Computed values

r2SCAN+D4 run on PbSb2O6-type calcium metaantimonate (11-20) surface [P-31m, trigonal], 5.3 Å film (remark: doubtful: it includes the strain energy of another functional's geometry) finished: surface formation energy = 1.41 J/m2
DFT-PBEsol run on NiCu [Pm-3m, cubic], Ge_{Cu} defect, 25% Ge finished: near-Fermi-level density of states (DOS, window half-width ≈ 0.4 eV) = 0.614 states/eV per atom
DFT-PBEsol run on Li3Ag3Cl5Br [P3m1, trigonal], Cu_{Ag} defect (site 1 of 3), 1 in 9 finished: lattice parameter a = 3.710 Å, length of lattice vector c = 18.67 Å, doped-site bond distance d_avg, averaged over the 6 nearest neighbours = 2.595 Å, change in average atomic volume = -1.261 %
DFT-HSE06 run on InAlN2 [P3m1], (11-20) surface, 5.0 Å film finished: electron affinity = 4.09 eV
r2SCAN+D3(BJ) run on WMoS3Se [P3m1, trigonal] finished: lattice parameter a = 3.201 Å, length of lattice vector c = 12.52 Å
DFT-PBEsol run on Zn7CdS4Se3Te [Pm, monoclinic] finished: direction-averaged hole mass mh (harmonic mean) = 0.287 m0
rSCAN run on tetragonal hafnium oxide (100) surface, 10.7 Å film finished: electron affinity = 1.76 eV [experiment: HfO2 (phase not stated): electron affinity 2.5 eV]
DFT-PBEsol run on A15 Nb3Ga [Pm-3n] finished: lattice parameter a = 5.118 Å [experiment: a = 5.181 Å (Cr3Ga type)]